{"compound": "rhombohedral GeBi2Se2Te2", "space_group": "R3m", "method": "rev-vdW-DF2", "enthalpy of formation [eV atom⁻¹]": -0.27}
{"compound": "cubic Al4NiCu3", "space_group": "Im-3m", "method": "EAM (force field)", "V/N [Å³/atom]": 13.8}